Relaxed structures from a DFT study of interstitial B at the coincidence interface of B20 CoSi(001) with N-terminated TiN(111)

They can include metastable forms and reference structures, such as a clean host or a free molecule. Learned potentials proposed many of the starting structures, and made any amorphous part.

A periodic cell (BCo72N60Si72Ti45), relaxed in r2SCAN with the first 54 atoms held:
250
Lattice="8.7644 0 0 -4.3822 13.1466 0 0.7467 -0.1852 22.2947" pbc="T T T"
Ti 0.09 1.75 17.892
Ti 5.977 6.956 17.897
Ti 0.124 12.297 17.925
Ti 6.015 1.684 18.019
Ti 1.597 4.384 18.033
Ti 4.493 4.379 17.973
Ti 3.064 6.923 18.027
Ti 3.074 1.722 18.06
Ti 7.395 4.309 18.058
Ti 0.034 7.047 18.051
Ti 1.582 9.596 18.06
Ti 4.477 9.56 18.067
Ti -1.312 9.662 18.142
Ti -2.784 12.291 18.069
Ti 3.059 12.15 18.187
N 5.948 5.239 18.941
N 3.077 0.031 19.008
N 5.958 -0.015 18.958
N 1.532 2.603 18.969
N 4.574 2.638 19.04
N 7.462 2.602 19.043
N 3.011 5.203 19.038
N 0.084 5.272 19.012
N 8.906 0.105 19.114
N 4.559 7.703 19.064
N -1.406 7.953 19.092
N 0.186 10.664 19.104
N 1.567 7.877 19.211
N 3.033 10.432 19.178
N -2.846 10.471 19.238
Co 2.188 0.262 20.638
Si 5.327 7.133 20.629
Co -2.133 9.058 20.647
Co 2.132 9.245 20.639
Co 6.234 0.248 20.744
Si 5.294 2.733 20.652
Si 1.304 2.799 20.677
Si 0.887 11.247 20.675
Si -0.209 4.94 20.756
Co 2.172 4.979 20.778
Co 6.237 5.01 20.767
Si 1.281 7.085 20.806
Si -3.098 11.272 20.809
Si 8.546 0.301 20.894
Co 7.627 2.656 21.034
Co 3.392 11.308 21.538
Si 4.17 0.264 21.617
Si -0.113 9.065 21.648
Si 4.188 4.735 21.657
Co -0.956 6.961 21.7
Si 4.215 9.076 21.666
Co 3.294 2.582 21.787
Co 3.347 6.999 21.851
Co -1.056 11.274 21.852
Co 0.272 1.769 0.3
Co 4.817 1.875 0.506
Si 5.75 4.081 0.536
Si 1.224 4.104 0.635
Co 0.406 6.204 0.629
Co 4.808 10.547 0.624
Co 0.448 10.611 0.634
Si 1.31 12.82 0.608
Si -3.148 12.871 0.63
Co 4.814 6.248 0.672
Si 5.686 8.432 0.67
Si 1.277 8.493 0.715
Si 7.009 1.872 1.279
Si 2.666 1.847 1.481
Co -0.858 3.961 1.533
Co 3.575 4.002 1.542
Si -1.701 6.205 1.454
Si 2.653 10.672 1.466
Co 3.527 12.782 1.518
Si 2.675 6.24 1.554
Co -0.833 8.382 1.571
Co 3.554 8.415 1.593
Si -1.698 10.613 1.569
Co -0.836 12.784 1.552
Co 1.316 0.552 2.783
Co 5.72 0.558 2.761
Si 0.447 2.66 2.803
Si 4.873 2.669 2.803
Co 1.327 4.905 2.8
Co 5.733 4.902 2.779
Co 1.336 9.329 2.84
Co 5.715 9.308 2.839
Si 0.472 7.058 2.871
Si 4.87 7.057 2.868
Si 0.474 11.468 2.869
Si 4.841 11.457 2.853
Si 7.84 0.503 3.632
Si 3.476 0.492 3.667
Co 2.595 2.714 3.685
Co 6.984 2.712 3.689
Si -0.901 4.862 3.652
Si 3.486 4.862 3.66
Co -1.765 7.107 3.721
Co 2.606 7.116 3.732
Si -0.9 9.253 3.706
Si 3.467 9.274 3.7
Co -1.775 11.497 3.743
Co 2.609 11.506 3.722
Co 0.41 1.81 4.961
Co 4.806 1.805 4.969
Si 5.672 4.038 5.003
Si 1.281 4.051 5.008
Co 0.42 6.2 4.997
Co 4.8 6.191 4.982
Si 5.677 8.44 5.047
Co 0.41 10.595 5.011
Co 4.784 10.59 5.011
Si -3.112 12.813 5.024
Si 1.277 12.81 5.048
Si 1.284 8.445 5.063
Si 2.657 1.846 5.825
Si 7.034 1.852 5.84
Si -1.705 6.252 5.846
Co -0.861 4.003 5.875
Co 3.525 3.985 5.861
Si 2.661 6.25 5.851
Co -0.847 8.4 5.935
Co 3.518 8.4 5.909
Si -1.713 10.628 5.893
Si 2.636 10.644 5.894
Co -0.853 12.749 5.918
Co 3.504 12.759 5.9
Co 1.331 0.524 7.134
Si 0.481 2.694 7.146
Co 1.352 4.926 7.147
Co 5.747 4.901 7.121
Co 5.716 0.519 7.181
Si 4.854 2.66 7.203
Si 4.862 7.069 7.17
Co 1.325 9.336 7.176
Co 5.752 9.299 7.172
Si 4.842 11.453 7.214
Si 0.483 7.099 7.272
Si 0.415 11.412 7.381
Si 7.828 0.448 8.046
Si 3.467 0.505 8.024
Si 3.469 4.822 7.998
Si -0.887 4.875 8.049
Co 2.623 2.723 8.053
Co 7.001 2.763 8.081
Co -1.764 7.059 8.06
Co 2.592 7.101 8.101
Si 3.408 9.193 8.079
Si -0.843 9.223 8.171
Co -1.78 11.424 8.159
Co 2.486 11.506 8.324
Co 0.382 1.85 9.169
Co 4.785 6.123 9.175
Co 4.731 10.54 9.217
Co 4.811 1.86 9.342
Co 0.481 6.158 9.332
Si 1.326 4.05 9.379
Si 5.66 4.046 9.353
Si 5.628 8.395 9.374
Si -3.17 12.851 9.394
Si 1.224 12.902 9.608
Co 0.303 10.463 9.911
Co -1.047 12.873 10.126
Si 7.076 1.832 10.206
Si 2.724 6.031 10.223
Si 1.235 8.196 10.246
Si 2.379 1.862 10.298
Co -1.08 8.127 10.255
Co 3.61 8.152 10.252
Si 2.762 10.36 10.345
Co 3.575 12.832 10.329
Co 3.599 3.864 10.408
Co -0.697 4.048 10.374
Si 6.783 5.994 10.379
Si -2.049 10.42 10.358
B 0.192 12.227 11.618
N 7.361 2.628 11.783
N 3.026 5.245 11.816
N 1.665 2.421 11.892
N 4.487 2.696 11.916
N 0.049 5.163 11.936
N 0.17 10.723 11.944
N 8.893 -0.076 11.977
N 6.022 5.442 11.952
N 1.539 7.877 12
N 4.474 7.94 11.983
N -2.701 10.512 11.999
N -1.113 12.984 12.026
N 1.451 12.976 12.038
N -1.334 7.908 12.088
N 2.963 10.527 12.07
Ti 7.404 0.807 12.919
Ti 0.156 3.452 12.857
Ti 0.094 8.858 12.921
Ti 4.534 11.39 12.944
Ti 1.599 0.796 13.047
Ti 4.518 1.071 13.037
Ti 3.036 3.521 12.982
Ti 5.945 3.58 12.968
Ti 1.508 6.09 13.001
Ti 4.521 6.207 12.972
Ti 3.052 8.731 13.01
Ti -1.305 6.168 13.117
Ti 5.948 8.743 13.054
Ti -1.351 11.358 13.249
Ti 1.629 11.351 13.297
N 0.116 1.701 14.229
N 5.988 1.771 14.239
N 1.56 4.339 14.235
N 4.495 4.415 14.235
N 3.049 1.746 14.28
N 7.437 4.355 14.25
N 0.139 7.009 14.315
N 3.013 6.998 14.277
N 5.95 7.024 14.308
N 4.497 9.634 14.329
N -2.819 12.234 14.333
N 3.076 12.257 14.329
N -1.321 9.625 14.354
N 1.567 9.605 14.375
N 0.132 12.25 14.418
Ti 7.423 2.634 15.417
Ti 8.884 -0.066 15.529
Ti 3.056 0.001 15.533
Ti 5.979 0.025 15.526
Ti 1.596 2.614 15.461
Ti 4.509 2.632 15.484
Ti 0.115 5.197 15.533
Ti 3.039 5.253 15.463
Ti 5.955 5.271 15.48
Ti -1.32 7.923 15.516
Ti 1.576 7.884 15.527
Ti 4.472 7.864 15.533
Ti -2.806 10.495 15.584
Ti 0.118 10.482 15.612
Ti 3.074 10.483 15.605
N 1.59 0.863 16.731
N 4.51 0.916 16.724
N 7.436 0.872 16.694
N 0.111 3.499 16.68
N 3.028 3.497 16.704
N 5.983 3.498 16.673
N -1.321 6.127 16.702
N 1.562 6.122 16.73
N 4.48 6.101 16.706
N 3.035 8.718 16.804
N 0.112 8.768 16.807
N 5.965 8.764 16.765
N -1.361 11.383 16.781
N 1.623 11.383 16.768
N 4.503 11.364 16.833

A periodic cell (BCo72N60Si72Ti45), relaxed in r2SCAN with the first 54 atoms held:
250
Lattice="8.7644 0 0 -4.3822 13.1466 0 0.7467 -0.1852 22.2947" pbc="T T T"
Ti 0.09 1.75 17.892
Ti 5.977 6.956 17.897
Ti 0.124 12.297 17.925
Ti 6.015 1.684 18.019
Ti 1.597 4.384 18.033
Ti 4.493 4.379 17.973
Ti 3.064 6.923 18.027
Ti 3.074 1.722 18.06
Ti 7.395 4.309 18.058
Ti 0.034 7.047 18.051
Ti 1.582 9.596 18.06
Ti 4.477 9.56 18.067
Ti -1.312 9.662 18.142
Ti -2.784 12.291 18.069
Ti 3.059 12.15 18.187
N 5.948 5.239 18.941
N 3.077 0.031 19.008
N 5.958 -0.015 18.958
N 1.532 2.603 18.969
N 4.574 2.638 19.04
N 7.462 2.602 19.043
N 3.011 5.203 19.038
N 0.084 5.272 19.012
N 8.906 0.105 19.114
N 4.559 7.703 19.064
N -1.406 7.953 19.092
N 0.186 10.664 19.104
N 1.567 7.877 19.211
N 3.033 10.432 19.178
N -2.846 10.471 19.238
Co 2.188 0.262 20.638
Si 5.327 7.133 20.629
Co -2.133 9.058 20.647
Co 2.132 9.245 20.639
Co 6.234 0.248 20.744
Si 5.294 2.733 20.652
Si 1.304 2.799 20.677
Si 0.887 11.247 20.675
Si -0.209 4.94 20.756
Co 2.172 4.979 20.778
Co 6.237 5.01 20.767
Si 1.281 7.085 20.806
Si -3.098 11.272 20.809
Si 8.546 0.301 20.894
Co 7.627 2.656 21.034
Co 3.392 11.308 21.538
Si 4.17 0.264 21.617
Si -0.113 9.065 21.648
Si 4.188 4.735 21.657
Co -0.956 6.961 21.7
Si 4.215 9.076 21.666
Co 3.294 2.582 21.787
Co 3.347 6.999 21.851
Co -1.056 11.274 21.852
Co 0.276 1.769 0.301
Co 4.824 1.875 0.508
Si 5.757 4.081 0.538
Si 1.229 4.104 0.639
Co 0.413 6.204 0.632
Co 4.813 10.548 0.625
Co 0.454 10.612 0.635
Si 1.317 12.823 0.61
Si -3.142 12.874 0.634
Co 4.822 6.247 0.673
Si 5.692 8.434 0.672
Si 1.283 8.495 0.716
Si 7.017 1.874 1.284
Si 2.676 1.849 1.485
Co -0.847 3.959 1.541
Co 3.584 4.001 1.545
Si -1.693 6.205 1.455
Si 2.662 10.677 1.466
Co 3.537 12.786 1.525
Si 2.686 6.24 1.554
Co -0.825 8.384 1.574
Co 3.563 8.415 1.596
Si -1.688 10.618 1.571
Co -0.827 12.788 1.556
Co 1.333 0.555 2.792
Co 5.736 0.561 2.768
Si 0.462 2.661 2.813
Si 4.887 2.671 2.81
Co 1.344 4.904 2.805
Co 5.747 4.901 2.784
Co 1.351 9.334 2.84
Co 5.731 9.312 2.84
Si 0.488 7.06 2.87
Si 4.885 7.059 2.868
Si 0.49 11.474 2.87
Si 4.858 11.463 2.859
Si 7.857 0.507 3.643
Si 3.495 0.495 3.678
Co 2.614 2.712 3.696
Co 6.999 2.712 3.699
Si -0.886 4.863 3.656
Si 3.505 4.86 3.666
Co -1.748 7.111 3.721
Co 2.625 7.117 3.732
Si -0.881 9.261 3.707
Si 3.486 9.283 3.7
Co -1.756 11.505 3.749
Co 2.626 11.516 3.723
Co 0.434 1.805 4.975
Co 4.825 1.806 4.981
Si 1.305 4.048 5.012
Si 5.69 4.037 5.018
Co 0.442 6.199 4.994
Co 4.827 6.192 4.984
Si 5.702 8.449 5.044
Co 0.432 10.607 5.011
Co 4.807 10.601 5.016
Si -3.086 12.817 5.045
Si 1.308 8.454 5.056
Si 1.297 12.816 5.064
Si 2.688 1.842 5.848
Si 2.689 6.246 5.846
Si -1.685 6.253 5.844
Si 7.054 1.849 5.853
Co -0.84 3.999 5.874
Co 3.552 3.979 5.875
Co -0.816 8.408 5.933
Co 3.546 8.41 5.903
Si -1.675 10.646 5.904
Si 2.659 10.658 5.89
Co -0.828 12.757 5.944
Co 3.526 12.762 5.922
Co 1.379 4.918 7.144
Co 5.757 4.908 7.142
Co 1.373 0.524 7.167
Co 5.74 0.528 7.189
Si 0.512 2.688 7.152
Si 4.885 7.079 7.17
Co 5.788 9.323 7.156
Co 1.358 9.358 7.16
Si 4.868 11.466 7.233
Si 4.868 2.64 7.252
Si 0.52 7.109 7.255
Si 0.461 11.446 7.426
Si 3.495 4.818 8.01
Si -0.851 4.865 8.017
Si 7.824 0.438 8.088
Si 3.518 0.483 8.111
Co 2.663 2.702 8.086
Co 7.019 2.759 8.092
Co -1.723 7.065 8.05
Co 2.629 7.082 8.061
Si 3.428 9.218 8.056
Si -0.779 9.258 8.17
Co -1.74 11.442 8.195
Co 2.483 11.537 8.416
Co 0.405 1.852 9.175
Co 4.835 6.138 9.215
Co 4.757 10.546 9.231
Co 0.511 6.157 9.309
Si 5.713 8.46 9.305
Si 1.344 4.044 9.375
Si 5.694 4.033 9.374
Si -3.133 12.86 9.404
Co 4.851 1.805 9.459
Co 0.352 10.503 10.001
Co 3.626 8.169 10.123
Si 1.242 12.824 10.141
Si 7.119 1.842 10.211
Si 2.718 6.019 10.201
Si 6.977 6.035 10.236
Co -1.008 8.191 10.239
Si 1.291 8.176 10.302
Si 2.767 10.321 10.348
Co -1.076 12.862 10.279
Si 2.353 1.877 10.356
Co 3.599 3.869 10.391
Co -0.695 4.055 10.373
Si -1.993 10.441 10.379
Co 3.65 12.86 10.381
B 5.024 6.812 11.127
N 7.36 2.644 11.793
N 3.017 5.258 11.833
N 5.915 5.781 11.78
N 1.626 2.462 11.924
N 4.48 2.7 11.869
N 0.002 5.181 11.949
N 1.597 13.022 11.924
N 8.916 -0.057 12.015
N 4.476 7.85 11.955
N 1.561 7.853 12.048
N -2.735 10.485 11.99
N 0.172 10.542 11.987
N 3.025 0.006 12.064
N -1.353 7.939 12.08
N 2.997 10.491 12.063
Ti 7.446 0.832 12.937
Ti 4.506 0.952 12.882
Ti 0.132 3.48 12.881
Ti 3.021 3.506 12.964
Ti 5.921 3.461 13.02
Ti 1.5 6.089 13.001
Ti 0.103 8.831 12.953
Ti 4.532 11.405 12.985
Ti -1.287 11.451 12.985
Ti 1.571 0.83 13.105
Ti -1.328 6.194 13.104
Ti 3.057 8.749 13.053
Ti 6.005 8.79 13.13
Ti 1.564 11.385 13.135
Ti 4.451 6.117 13.211
N 5.951 1.762 14.213
N 1.551 4.338 14.245
N 7.404 4.362 14.235
N 0.093 1.732 14.272
N 3.06 1.746 14.28
N 4.477 4.364 14.267
N 0.117 7.001 14.324
N 3.003 6.993 14.317
N 5.952 7.029 14.349
N -1.323 9.646 14.345
N 4.496 9.633 14.323
N -2.803 12.229 14.328
N 0.122 12.265 14.327
N 3.057 12.259 14.299
N 1.58 9.614 14.351
Ti 7.415 2.65 15.431
Ti 3.048 -0.01 15.509
Ti 5.983 0.043 15.474
Ti 1.569 2.607 15.484
Ti 4.493 2.652 15.464
Ti 0.089 5.204 15.522
Ti 3.014 5.241 15.495
Ti 5.958 5.269 15.495
Ti -1.34 7.891 15.539
Ti 1.577 7.869 15.531
Ti 8.862 -0.054 15.558
Ti 4.477 7.884 15.56
Ti -2.81 10.505 15.569
Ti 0.106 10.492 15.552
Ti 3.065 10.498 15.58
N 1.591 0.861 16.729
N 4.504 0.905 16.704
N 7.422 0.869 16.692
N 0.104 3.498 16.688
N 3.023 3.483 16.712
N 5.968 3.492 16.679
N -1.323 6.123 16.715
N 1.549 6.123 16.742
N 4.473 6.097 16.716
N 1.608 11.394 16.741
N 3.024 8.727 16.803
N 0.11 8.779 16.793
N 5.967 8.776 16.769
N -1.351 11.391 16.764
N 4.498 11.371 16.822

A periodic cell (BCo72N60Si72Ti45), relaxed in r2SCAN with the first 54 atoms held:
250
Lattice="8.7644 0 0 -4.3822 13.1466 0 0.7467 -0.1852 22.2947" pbc="T T T"
Ti 0.09 1.75 17.892
Ti 5.977 6.956 17.897
Ti 0.124 12.297 17.925
Ti 6.015 1.684 18.019
Ti 1.597 4.384 18.033
Ti 4.493 4.379 17.973
Ti 3.064 6.923 18.027
Ti 3.074 1.722 18.06
Ti 7.395 4.309 18.058
Ti 0.034 7.047 18.051
Ti 1.582 9.596 18.06
Ti 4.477 9.56 18.067
Ti -1.312 9.662 18.142
Ti -2.784 12.291 18.069
Ti 3.059 12.15 18.187
N 5.948 5.239 18.941
N 3.077 0.031 19.008
N 5.958 -0.015 18.958
N 1.532 2.603 18.969
N 4.574 2.638 19.04
N 7.462 2.602 19.043
N 3.011 5.203 19.038
N 0.084 5.272 19.012
N 8.906 0.105 19.114
N 4.559 7.703 19.064
N -1.406 7.953 19.092
N 0.186 10.664 19.104
N 1.567 7.877 19.211
N 3.033 10.432 19.178
N -2.846 10.471 19.238
Co 2.188 0.262 20.638
Si 5.327 7.133 20.629
Co -2.133 9.058 20.647
Co 2.132 9.245 20.639
Co 6.234 0.248 20.744
Si 5.294 2.733 20.652
Si 1.304 2.799 20.677
Si 0.887 11.247 20.675
Si -0.209 4.94 20.756
Co 2.172 4.979 20.778
Co 6.237 5.01 20.767
Si 1.281 7.085 20.806
Si -3.098 11.272 20.809
Si 8.546 0.301 20.894
Co 7.627 2.656 21.034
Co 3.392 11.308 21.538
Si 4.17 0.264 21.617
Si -0.113 9.065 21.648
Si 4.188 4.735 21.657
Co -0.956 6.961 21.7
Si 4.215 9.076 21.666
Co 3.294 2.582 21.787
Co 3.347 6.999 21.851
Co -1.056 11.274 21.852
Co 0.281 1.774 0.299
Co 4.832 1.882 0.503
Si 5.767 4.09 0.536
Si 1.237 4.112 0.637
Co 0.421 6.211 0.632
Co 0.461 10.619 0.629
Co 4.818 10.553 0.622
Si 1.326 12.831 0.608
Si -3.134 12.881 0.632
Co 4.83 6.253 0.669
Si 5.699 8.441 0.668
Si 1.29 8.504 0.71
Si 7.026 1.888 1.278
Si 2.69 1.861 1.484
Co -0.836 3.973 1.54
Co 3.595 4.013 1.543
Si -1.682 6.217 1.454
Si 2.673 10.689 1.461
Co 3.546 12.799 1.521
Si 2.699 6.251 1.553
Co -0.814 8.395 1.571
Co 3.574 8.424 1.592
Si -1.677 10.63 1.568
Co -0.818 12.801 1.551
Co 1.345 0.573 2.785
Co 5.752 0.579 2.76
Si 0.479 2.68 2.81
Si 4.905 2.689 2.803
Co 1.363 4.919 2.801
Co 5.765 4.916 2.782
Co -3.019 9.327 2.833
Co 1.371 9.351 2.83
Si 4.873 11.48 2.85
Si 0.509 7.078 2.863
Si 4.904 7.074 2.864
Si 0.507 11.492 2.86
Si 7.876 0.53 3.638
Si 3.51 0.518 3.67
Co 2.633 2.734 3.689
Co 7.018 2.733 3.692
Si -0.863 4.885 3.652
Si 3.528 4.88 3.664
Co -1.729 7.132 3.714
Co 2.649 7.137 3.725
Si -0.862 9.285 3.696
Si 3.508 9.304 3.692
Co -1.742 11.53 3.735
Co 2.644 11.536 3.714
Co 0.457 1.836 4.971
Co 4.847 1.83 4.97
Si 1.334 4.074 5.01
Si 5.719 4.061 5.016
Co 0.478 6.227 4.983
Co 4.859 6.213 4.984
Si 1.346 8.489 5.041
Si 5.73 8.476 5.041
Co 0.457 10.633 4.997
Co 4.829 10.626 5.006
Si -3.066 12.847 5.037
Si 1.319 12.841 5.05
Si 2.709 1.876 5.843
Si 7.084 1.88 5.845
Si -1.652 6.281 5.83
Si 2.728 6.279 5.841
Co -0.808 4.032 5.87
Co 3.58 4.011 5.877
Co 3.579 8.438 5.901
Co -0.776 8.461 5.908
Si -1.657 10.683 5.885
Si 2.692 10.692 5.882
Co -0.808 12.792 5.925
Co 3.548 12.796 5.912
Co 5.797 4.917 7.144
Co 1.429 4.95 7.138
Co 1.406 9.399 7.15
Co 5.807 9.363 7.149
Co 1.388 0.567 7.157
Co 5.768 0.552 7.167
Si 4.892 2.647 7.218
Si 0.547 2.729 7.159
Si 4.93 7.107 7.174
Si 0.598 7.16 7.205
Si 4.883 11.505 7.221
Si 0.496 11.489 7.408
Si -0.813 4.924 7.998
Si 3.548 4.874 8.015
Co -1.658 7.201 7.955
Si 3.529 0.504 8.092
Si 7.848 0.485 8.085
Co 2.697 2.75 8.09
Co 7.066 2.784 8.075
Co 2.709 7.135 8.068
Si 3.478 9.256 8.069
Si -0.745 9.37 8.129
Co -1.729 11.504 8.145
Co 2.526 11.567 8.382
Co 0.426 1.911 9.194
Co 4.912 6.172 9.241
Co 4.79 10.601 9.225
Si 5.633 3.929 9.294
Co 0.625 6.224 9.252
Si 5.738 8.499 9.34
Co 4.844 1.782 9.426
Si 1.379 4.095 9.392
Si -3.11 12.912 9.391
Si -1.502 6.41 9.993
Co 0.444 10.588 9.996
Si 7.137 1.888 10.23
Si 2.82 6.089 10.24
Co 3.71 8.19 10.229
Co -0.905 8.441 10.217
Si 1.273 12.859 10.176
Co -0.717 4.215 10.345
Si 1.376 8.224 10.296
Co -1.067 12.866 10.28
Si 2.384 1.907 10.368
Co 3.599 3.898 10.369
Si 2.815 10.377 10.35
Si -1.979 10.549 10.374
Co 3.677 12.889 10.363
B 5.963 5.188 10.772
N 7.349 2.631 11.832
N 3.004 5.256 11.837
N 1.624 2.463 11.932
N 4.463 2.668 11.935
N 8.908 -0.056 12.021
N 0.034 5.16 11.978
N -1.376 7.821 11.988
N 1.524 7.847 12.045
N 4.443 7.897 12.004
N -2.742 10.494 11.987
N 0.158 10.534 11.979
N 1.583 13.03 11.96
N 3.024 0.003 12.07
N 2.997 10.524 12.072
N 5.851 5.217 12.161
Ti 4.498 0.936 12.919
Ti 0.122 3.464 12.882
Ti 0.052 8.8 12.925
Ti 7.439 0.813 12.964
Ti 3.032 3.501 12.981
Ti 1.483 6.088 13.014
Ti 5.921 8.731 13.038
Ti 3.03 8.751 12.999
Ti -1.299 11.439 12.991
Ti 4.534 11.401 12.992
Ti 1.569 0.822 13.107
Ti 5.913 3.456 13.109
Ti -1.355 6.158 13.055
Ti 4.44 6.209 13.071
Ti 1.549 11.364 13.138
N 0.094 1.717 14.287
N 3.05 1.738 14.297
N 5.949 1.713 14.263
N 1.548 4.333 14.256
N 7.416 4.331 14.288
N 4.453 4.369 14.306
N 0.091 6.98 14.313
N 2.983 6.994 14.313
N 5.935 7.014 14.306
N -1.343 9.625 14.324
N 4.49 9.625 14.321
N -2.809 12.219 14.332
N 0.113 12.245 14.341
N 3.05 12.243 14.315
N 1.554 9.604 14.351
Ti 3.039 -0.021 15.515
Ti 5.974 0.023 15.491
Ti 1.565 2.601 15.492
Ti 4.489 2.6 15.509
Ti 7.415 2.615 15.468
Ti 0.086 5.195 15.535
Ti 3.017 5.233 15.497
Ti 5.938 5.258 15.5
Ti -1.346 7.883 15.514
Ti 1.559 7.872 15.537
Ti 4.463 7.869 15.543
Ti 8.862 -0.066 15.565
Ti -2.801 10.486 15.562
Ti 0.098 10.477 15.558
Ti 3.054 10.485 15.58
N 7.421 0.847 16.706
N 1.588 0.85 16.735
N 4.5 0.889 16.72
N 0.102 3.495 16.694
N 3.021 3.484 16.714
N 5.963 3.482 16.691
N -1.332 6.123 16.711
N 1.546 6.121 16.738
N 4.469 6.098 16.716
N 1.605 11.368 16.748
N 3.02 8.723 16.799
N 0.098 8.775 16.79
N 5.96 8.769 16.758
N -1.361 11.379 16.766
N 4.496 11.355 16.817
